ZrWS$_3$Se (P3m1) by HSE06 (remark: doubtful: it includes the strain energy of another functional's geometry) -> enthalpy of formation -0.99 eV atom⁻¹
BeCd$_6$SeTe$_6$ (R3m) by PET-OMat-S+D3(BJ) (machine-learned potential) -> lowest zone-center optical phonon frequency (negative if imaginary) 15.21 cm^-1